Simulation summary

crystal	space group	system	method	remark	result
pristine In0.5Ga0.5As(110)	-	etch step *AsH2 + *AsH → *As + AsH3(g) (AsH3 forming from AsH2 and a neighbouring AsH; once the site has reacted with 3 HCl), simulation box with 1.46 nm² in-plane area	r²SCAN+rVV10	not checked against measurements; the alloy is an ordered stand-in; the initial surface may have a lower form; the product's form varies between like surfaces	reaction energy (to the adsorbed products, before desorption) 0.78 eV
adsorbed SiH3CH3 splitting into adsorbed CH3 and adsorbed SiH3 on the Si-terminated (10-12) facet of TaSi2, precovered with 3.9 N(CH3)2 nm⁻²	-	slab area 1.53 × 10⁻¹⁴ cm² per cell	harmonic transition-state theory on RPBE//rev-vdW-DF2	the layer rearranges into a higher form than its reference, and a lower one may exist; only an estimate, as no saddle converged	log10 of the reaction probability per collision from the gas (300 °C, if the layer doesn't block it) -36.4
m-HfO2(001)/a-SiO2 heterostructure	-	O vacancy (charge 0; 4.9 Å into the amorphous SiO2 from the interface; nearest its centre are Si at 1.3 Å, Si at 1.4 Å and O at 2.2 Å) in a stack	PBEsol on HSE06 geometries	atoms' shifts narrowly missed their lab check; one small model of the interface	initial-state O 1s binding-energy shift caused by the defect (one atom 2.7 Å from the defect's centre) -0.05 eV; initial-state O 1s binding-energy shift caused by the defect (one atom 3.2 Å from the defect's centre) -0.05 eV; initial-state O 1s binding-energy shift caused by the defect (one atom 3.4 Å from the defect's centre) 0.06 eV; initial-state Si 2p binding-energy shift caused by the defect (one atom 3.4 Å from the defect's centre) 0.06 eV; initial-state Si 2p binding-energy shift caused by the defect (one atom 3.5 Å from the defect's centre) 0.06 eV; initial-state O 1s binding-energy shift caused by the defect (one atom 3.7 Å from the defect's centre) -0.10 eV
Si(100)-(2×1), with one H on each dimer atom	-	reaction Si-H* + Zr(NEtMe)4 → Si-Zr(NEtMe)3* + HNEtMe (ligand exchange on a hydrogen-ended surface), 1.18 nm² cell	r²SCAN+rVV10	not checked against measurements; crowded by its periodic images; the saddle covers only part of the step	activation barrier (from the adsorbed state) 0.49 eV; transition-state energy (relative to the separated reactants) -0.34 eV; reverse barrier (from the adsorbed products) 0.31 eV
EtCpH adsorbed on Al-terminated Ni2Al3(10-11)	-	EtCpH: 1-ethylcyclopentadiene	detailed balance with unit sticking on optB88-vdW//rev-vdW-DF2	the same calculation in rev-vdW-DF2 missed its lab check on binding energies	log10 of the desorption rate constant in s⁻¹ (200 °C) -2.6; log10 of the desorption rate constant in s⁻¹ (300 °C) 1.1; log10 of the desorption rate constant in s⁻¹ (400 °C) 3.7
pristine AlN(10-10)	-	ordered monolayer of the carboxylic acid C5H10O2 (R-COOH → RCOO* + H*, R = butyl, H* on a surface anion), 3.24 molecules/nm², 1 per cell	rev-vdW-DF2	this kind of calculation missed its lab check	monolayer thickness (from the uncoated surface's top atom to the molecules', not counting H) 5.1 Å
sinoite (disilicon dinitride oxide)	-	substitutional Co on the Si site, charge -2, spin 3/2, about C1 symmetry, nucleus: N with 2 Si at 1.65 Å and 1 Co at 1.96 Å, 1.96 Å from the atom with the most spin, the lower in isotropic coupling's size of 2 such	r²SCAN on HSE06 geometries	the sign means little, as η is near 1	quadrupole coupling eQVzz/h of ¹⁴N -1.15 MHz
clean Cu(111) surface	-	N atom (bonded to 3 C and Al) of intact adsorbed AlH3(NMe3), surface coverage 1.14 nm⁻²	PBEsol ΔSCF on r²SCAN+rVV10 geometries	its lab check passed, but had no case like this; at best metastable, as a reacted form is lower; the hole is probably overscreened in this small cell	core-level N 1s binding energy (from the Fermi level, calibrated to one measured line) 401.46 eV
beta-silicon nitride	P63/m	Ti–Mg defect pair (Ti_Si–Mg_Si), spin magnetic moments of 1 and 0 μB in charge states +1 and 0, respectively	DD-r²SCAN + one-dimensional multiphonon theory with HSE06 coupling	from an extrapolated curve; near or past the s-wave limit, so it only shows fast capture; such values missed their lab check badly, and real capture can be far faster	direct multiphonon capture cross-section at 300 K (hole capture at charge 0) 1e-13 cm²
gallium phosphide	-	substitutional Pd on the Ga site, lowest-energy structure taken separately for each charge	HSE	the spin is unsure; not checked against measurements	isotropic principal value of the elastic dipole (positive if it expands the crystal) (charge 0) -0.4 eV
CO adsorbed on bare Re(0001)	-	coverage 0.95 per nm², intact	r²SCAN+rVV10	-	shortest bond from adsorbate C to surface Re 2.16 Å; largest change in C-O bond length on adsorption 0.064 Å
m-hafnium oxide	-	vacancy–Ba defect pair (V_O–Ba_Hf), charge -3, spin 1/2, on the O site with 3 Hf at a mean 2.08 Å, about C1 symmetry, nucleus: O with 3 Hf at 2.06 to 2.11 Å, 3.69 Å from the atom with the most spin	HSE	-	isotropic ¹⁷O hyperfine coupling a -24.5 MHz; axial ¹⁷O hyperfine coupling b (A∥ = a + 2b) -4.23 MHz; quadrupole coupling eQVzz/h of ¹⁷O 1.35 MHz; field-gradient asymmetry η 0.15; net spin on the atom (in its Voronoi cell) 0.068 electrons; net s spin on the atom (in its PAW sphere) 0.003 electrons
MoO2Cl2* → MoO2Cl* + Cl* on Mo(321) already carrying 16.2 × 10¹⁴ B adatoms/cm²	-	slab area 1.11 × 10⁻¹⁴ cm² per cell	optB88-vdW//rev-vdW-DF2	the same calculation in rev-vdW-DF2 missed its lab check on clean surfaces' barriers; the barrier may be far too high, as the path may not begin at the reactant's lowest pose; the search may have missed a lower arrangement of the layer	energy of the transition state relative to the gas-phase reactant -2.82 eV
Si0.5Ge0.5(100)-(2×1) surface, each dimer atom capped by one F	-	etch step F(g) → F (on its neighbour Si), with none of the surface's bonds parted, though Ge-Si is stretched to 3.0 Å (the first reaction of F• near the Si-Si back bond of (*GeF)(*Si)2SiF), near the site: one Si atom starts bonded to Si at 2.35, Ge at 2.39, Ge at 2.40, Ge at 2.40 Å, 1.22 nm² cell	r²SCAN+rVV10	this method missed its lab check on barriers; another bond may react more easily; no saddle was found; one random arrangement of the alloy; semilocal DFT tends to lower or remove radicals' barriers	activation barrier (from the start of the path) 0.00 eV
amorphous indium zinc oxide with an atomic In:Zn ratio of 1:1	-	O atom (bonded to 1 In and 3 Zn; 2.76 Å from the defect) at an O vacancy holding two H (charge +2; as one H on metal and a hydroxyl; the missing O was bonded to 3 In; nearest metals In at 1.9 Å, In at 2.3 Å, In at 2.7 Å, Zn at 3.3 Å and Zn at 3.4 Å)	LAK on r²SCAN geometries	such values missed their lab check; a learned potential made the glass; includes a lasting rearrangement of the glass	quadrupole coupling C_Q of ¹⁷O 1.17 MHz
a shorted capacitor of polar (Pca21) HfO2 (001) between Mo(110) electrodes	-	8 cation planes thick, bcc Mo strained to fit the film, abrupt single-domain model, polarization counted from cubic fluorite, with 1/2 H added for each outermost cation at its top interface, polarized toward the top interface	LDA on r²SCAN+rVV10 geometries	not checked against measurements	shift of the top interface's electron barrier from the stoichiometric interface's -0.12 eV
NbB2	P6/mmm	Be on B's site	r²SCAN	-	Bader charge of Be 1.42 e; magnetic moment of Be 0 μB; relaxation volume 2.2 Å³; shortest Be-B distance 1.86 Å
chlorine-covered germanium (001) 2×1 surface	-	neutral S atom on Ge's site, slab model with a 1.28 nm² lateral cell	r²SCAN+rVV10	includes a rearrangement of the surface	mean length of the S atom's bonds to the host (in the top atomic layer) 2.39 Å; mean length of the S atom's bonds to the host (in the third atomic layer (between the dimer rows)) 2.39 Å; mean length of the S atom's bonds to the host (in the third atomic layer (under a dimer row)) 2.39 Å
3C-silicon carbide	-	substitutional Au on the Si site, spin magnetic moments of 3 and 2 μB in charge states 0 and -1, respectively	HSE	the spin is unsure	mass-weighted displacement ΔQ between the charge states (0/-1) 1.04 amu^½ Å; largest displacement of an atom between the charge states (0/-1) 0.06 Å
bare rutile GeO2(110)	-	ordered monolayer of the phosphonic acid C10H6F17O3P (R-PO(OH)2 → RPO3H* + H*, R = 1H,1H,2H,2H-perfluorodecyl, H* on a surface anion), 3.74 molecules/nm², 2 per cell	rev-vdW-DF2	not checked against measurements; sensitive to the slab's thickness; a proton has passed between the heads, so the equation gives their average form	reaction energy per molecule (from the uncoated surface and the gas, negative if favourable) -3.15 eV; reaction energy per area (from the uncoated surface and the gas, negative if favourable) -11.8 eV/nm²
amorphous gallium zinc oxide with an atomic Ga:Zn ratio of 1:5	-	Zn atom (bonded to 5 O; 3.90 Å from the defect) at an O vacancy (charge 0; the missing O was bonded to 2 Ga and 1 Zn; nearest metals Ga at 1.5 Å, Ga at 1.5 Å, Zn at 2.1 Å, Zn at 3.0 Å and Zn at 3.4 Å)	HSE06 on r²SCAN geometries	such values missed their lab check; a learned potential made the glass; the sign means little, as η is near 1	quadrupole coupling C_Q of ⁶⁷Zn -18.5 MHz
zinc oxide	-	substitutional Ag on the Zn site, defects of charge -1 at 1×10²⁰ cm⁻³, 300 K, single-mode relaxation time approximation, no scattering by free electrons or holes	r²SCAN + T-matrix and Boltzmann transport	this method missed its lab check on dopants that give free carriers; the defect's scattering is probably a little low; rough, as an atom is too loosely held to be harmonic	phonon frequency (below which 50% of the heat is carried) 2.6 THz; phonon mean free path (below which 50% of the heat is carried) 43 nm
exchange reaction TiH2I2(g) + AlH3(g) → TiH3I(g) + AlH2I(g)	-	-	PW6B95-D3(BJ)//ωB97X-D3(BJ)	not checked against measurements	reaction enthalpy at 298 K 48.0 kJ/mol
W2C	P-31m	F migration by the interstitial mechanism	RPBE on rescaled r²SCAN geometries	not checked against measurements; reaching this path from the most stable site may cost more	migration barrier for diffusion in three dimensions (without zero-point energy) 2.27 eV; migration barrier for diffusion in three dimensions (with zero-point energy from r2SCAN) 2.31 eV
interstitially incorporated Sb in amorphous Ta50Si20N30	-	initial guess: largest voids, structure relaxed, mean across sites	r²SCAN	a learned potential made the glass	Bader charge of Sb (at the easiest hop's saddle) -0.55 e; Bader volume of Sb (at the easiest hop's saddle) 25.0 Å³; magnetic moment of Sb (at the easiest hop's saddle) 0 μB; distance from Sb to its nearest atom (at the easiest hop's saddle) 2.64 Å
CH3CH2CH3 on the mixed cobalt/silicon-terminated CoSi2 (110) surface	-	-	rev-vdW-DF2	this method missed its lab check	adsorption energy (negative if bound) -0.38 eV; formation energy (against CH4(g) and H2(g)) 0.95 eV
dissociation of adsorbed CH3OH into adsorbed CH2OH and H on Ir(100)	-	-	harmonic transition-state theory on optB88-vdW//rev-vdW-DF2	the same calculation in rev-vdW-DF2 missed its lab check on barriers	log10 of the forward rate constant in s⁻¹ (200 °C) 6.6; log10 of the forward rate constant in s⁻¹ (300 °C) 7.5; log10 of the forward rate constant in s⁻¹ (400 °C) 8.1; log10 of the backward rate constant in s⁻¹ (300 °C, per site at unit coverages) 3.9; log10 of the reaction probability per collision from the gas (300 °C) -2.3
a regular Si-Si bond near the interface of SiO2 on Si0.5Ge0.5(001) strained to Si	-	1.6 Å into the Si0.5Ge0.5 from interface 1, total charge 0, reaction: Si-Si + NH3 → Si-NH2 + H-Si	RPBE	one path at one site in one model; an end point may not be fully relaxed; not checked against measurements	energy of the transition state relative to the neutral site alone and NH3 in the gas 3.49 eV; energy of the final state relative to the neutral site alone and NH3 in the gas 1.96 eV
WSi2	I4/mmm	S trapped at a vacancy of W, S next to 5 Si, including the vacancy's formation, S taken from S2 gas, removed W referred to the pure element	r²SCAN+rVV10 on rescaled r²SCAN geometries	not checked against measurements; vacancy energies converge slowly with the cell's size in this crystal	solution energy (without zero-point energy) 4.54 eV; solution energy (with zero-point energy from r2SCAN) 4.57 eV
amorphous indium gallium oxide with an atomic In:Ga ratio of 1:5	-	O atom (bonded to 1 In and 2 Ga at 1.80 to 2.46 Å), non-defective cell, melt-quench realization 6	HSE06 on r²SCAN geometries	such values missed their lab check; a learned potential made the glass	quadrupole coupling C_Q of ¹⁷O -5.12 MHz
parallel MoSi2N4 bilayer sliding from AbBcBbA BcCaCcB to AbBcBbA CaAbAaC stacking	-	registry given bottom first, anions in caps	rev-vdW-DF2	not checked against measurements	peak interlayer shear stress 465 MPa
monoclinic zirconia	P21/c	Ta–N defect pair (Ta_Zr–N_O), charge +1, spin 1/2, on the O site with 3 Zr at a mean 2.09 Å, about C1 symmetry, nucleus: Zr with 6 O at 2.03 to 2.26 Å and 1 N at 2.25 Å, 2.25 Å from the atom with the most spin	PBEsol on HSE06 geometries	this charge is never the stable one	net spin on the atom (in its Voronoi cell) -0.007 electrons